DFT results

clean Ru(0001) versus NH<sub>2</sub>/NH<sub>3</sub>-terminated AlN(0001) (3:1 ratio, all topmost Al atoms capped), initial uptake of bis(cyclopentadienyl)ruthenium with no inhibitor, precursor gas at 10 Pa; transition-state theory on optB88-vdW//r2SCAN+rVV10 (no better than guessing on published processes) (remark: r2SCAN+rVV10 missed its lab check on sticking probabilities; first steps on ideal surfaces, not a film's selectivity; this approach missed its lab check on selectivity; uptake on Ru(0001) may be too high); orders of magnitude by which uptake on Ru(0001) is faster than on AlN at 150 °C: 36.4; orders of magnitude by which uptake on Ru(0001) is faster than on AlN at 250 °C: 30.1; orders of magnitude by which uptake on Ru(0001) is faster than on AlN at 350 °C: 25.8